Simulation summary

r²SCAN predicts that YAl3N4 in #36 has a volume of 11.7 A^3/atom. r²SCAN+rVV10 predicts that the (310) surface of Ag3CuTeSe in I213 (remark: perhaps lowered by a distortion) has a surface energy γ of 0.51 J/m². r²SCAN gives RbCeHgO3 in #65 a volume of 22.6 A^3/atom. r²SCAN predicts that GaRhF6 in #14 has a volume of 12.0 A^3/atom.